Within DFT (r2SCAN), Sn3Ca2Sr5N2 [No. 65] is found to have a total solar absorptance of an opaque surface of 62 %, a VLT (10 nm film) of 35 %, a hyperbolic spectral bandwidth Δ(ħω) of 0.00 eV and an average interband ε₂ between 800 and 2500 nm of 6.0. C19H11NO3 [P-1] was studied in r2SCAN+rVV10 shifted to the HSE06 gap, where its long-wavelength index of refraction equals 1.95, its electronic contribution to the dielectric constant equals 3.81, its refractive index at a wavelength of 589 nm equals 2.08, its birefringence Δn at long wavelengths equals 0.617, its double refraction for 589 nm light equals 0.771 and its V_d equals 7.5.